When substitutional Ga on the Ge site in WMoGeSi3 in P4mm (1 of 4 replaced) is calculated with PET-OMAD-S (machine-learned potential), the ΔE_sub is -0.07 eV.

We ran PBE+D3(BJ) on substitutional As on the Se site in SnSSe in P63mc (+0.75% biaxial strain in the (0001) plane (indexed on the ordered cell), 1 in 8) and found that its ΔE_sub is 1.64 eV.

When Te substituting for Sb in In2AlAs2Sb in P3m1 (under -1.6% of biaxial strain in the (0001) plane (on the ordered crystal's own axes), 1 in 4) is calculated with DFT-r2SCAN (remark: doubtful: it includes the strain energy of another functional's geometry), the ΔE_sub is 0.10 eV.

When substitutional Zr on the Sc site in Sc2GaN3 in P-3m1 (1 of 8 replaced) is calculated with rev-vdW-DF2, the ΔE_sub is 0.52 eV.

We ran MACE-MPA-0 (machine-learned potential) on substitutional Sn on the In site in cubic InN (1 of 16 replaced) and found that its ΔE_sub is 0.26 eV.

We ran DFT-r2SCAN on substitutional Sb on the Si site (site 1 of 3) in Ge5Si3 in R3m (1 of 12 replaced) (remark: doubtful: it includes the strain energy of another functional's geometry) and found that its ΔE_sub is 1.03 eV.

When substitutional Bi on the Ta site in Ta2Nb3C5 in R-3m (1 of 8 replaced) is calculated with DFT-r2SCAN, the ΔE_sub is 7.72 eV.

When substitutional Sn on the Ti site (next to 2 C and 1 N) in Ti4CN in Cmmm (1 of 16 replaced) is calculated with DFT-PBE (remark: doubtful: it includes the strain energy of another functional's geometry), the ΔE_sub is 3.65 eV.